Calculations on Zn substituting for Al in HfRuCoAl (F-43m) (1 in 8) with LDA (remark: doubtful: it includes the strain energy of another functional's geometry) yield an energy of substitution of 1.35 eV. With r2SCAN, we obtain for Zn_Fe in Al₂FeMn (P4/mmm) (1 out of 8) (remark: doubtful) an energy of substitution of 0.14 eV. Calculations on Mg substituting for Ag in Ag2MnF5 (C2/c) (1 in 8) with PBEsol (remark: doubtful: it relaxed to a cell whose proportions differ from the given one's by over 8%) yield an energy of substitution of -5.00 eV. With PBEsol, we obtain for Co substituting for Ni (next to 6 Ir, 2 Ni and 4 Zr) in Zr2Ir3Ni3 (Pmmm) (1 in 12) an energy of substitution of 0.37 eV. Calculations on Pt_Fe in FeIr₇ (I4/mmm) (1 out of 4) with r2SCAN (remark: doubtful: it includes the strain energy of another functional's geometry) yield an energy of substitution of 0.92 eV. With SevenNet-0 (machine-learned potential), we obtain for Ag_Mo in ordered TaW₀.₅Mo₀.₅ (F4̄3m) (1 out of 8) an energy of substitution of 1.96 eV. With HSE06, we obtain for Ag_Ca in BaCa₂MgO₈Si₂ (P3̄) (1 out of 6) (remark: doubtful: it includes the strain energy of another functional's geometry) an energy of substitution of 7.96 eV. With LDA, we obtain for Se_O in cubic antiperovskite rubidium auride oxide (1 out of 7) (remark: doubtful: it includes the strain energy of another functional's geometry) an energy of substitution of 0.84 eV. Calculations on Ge_Al in Al₂FeRu (Fm3̄m) (1 out of 16) with r2SCAN (remark: doubtful: the cells may differ in a second way, such as a distortion that only some of them made, so their differences needn't come from the stated change) yield an energy of substitution of -0.82 eV. With HSE06, we obtain for Sb_Cd in CdMg₂S₄Zn (I4̄2m) (1 out of 5) an energy of substitution of 3.35 eV. Calculations on S_O in a sheet of nickel(IV) oxide (NiO₂) (1 out of 24) with r²SCAN+rVV10 yield an energy of substitution of 1.15 eV. Calculations on Ga_Si in GeLa₂Ni₂Si (P4mm) (1 out of 4) with optB88-vdW (remark: doubtful: it includes the strain energy of another functional's geometry) yield an energy of substitution of 0.26 eV. With r2SCAN, we obtain for Pt substituting for Cu in Ti3Cu2Al (P4/mmm) (1 in 8) an energy of substitution of -1.83 eV. With PBEsol, we obtain for In_Sc (5-fold site) in Sc₅Te₃ (P3̄1m) (1 out of 30) an energy of substitution of 1.08 eV. With OFR2, we obtain for Ru_W in Al₅W (P6₃22) (1 out of 6) (remark: doubtful: it includes the strain energy of another functional's geometry) an energy of substitution of -0.68 eV. Calculations on P_C (next to 6 Ta) in C₅MoTa₂Zr₂ (C2/m) (1 out of 15) with MACE-MPA-0 (machine-learned potential) yield an energy of substitution of 0.89 eV. With MACE-MPA-0 (machine-learned potential), we obtain for a vanadium dopant on a Nb site (site 1 of 2) in N₈Nb₃Ti₅ (P1̄) (1 out of 6) an energy of substitution of -0.31 eV. With rev-vdW-DF2, we obtain for Ti_Hf in CoGe₂Hf (P4/nmm) (1 out of 8) (remark: doubtful: it includes the strain energy of another functional's geometry) an energy of substitution of 0.38 eV. Calculations on Re_In (site 2 of 2) in epsilon-indium(II) selenide (1 out of 16) with PET-OMat-S+D3(BJ) (machine-learned potential) yield an energy of substitution of 3.65 eV. With PBEsol, we obtain for Al_V in dreyerite (bismuth vanadium tetraoxide) (1 out of 6) an energy of substitution of 3.56 eV. With PBEsol, we obtain for Si_As (9-fold site) in As₄CaRh₆ (P6̄m2) (1 out of 12) an energy of substitution of -1.30 eV. Calculations on Al_Ga in AsGa₂In₂P₃ (Fmm2) (1 out of 8) with PBEsol yield an energy of substitution of -0.36 eV. With r²SCAN+D3(BJ), we obtain for Br_S (site 2 of 3) in ordered ZrS₁.₅Te₀.₅ (C2/m) (1 out of 18) an energy of substitution of 0.19 eV. With r2SCAN, we obtain for Pd_Si in eulytite (bismuth orthosilicate) (1 out of 6) an energy of substitution of 10.60 eV.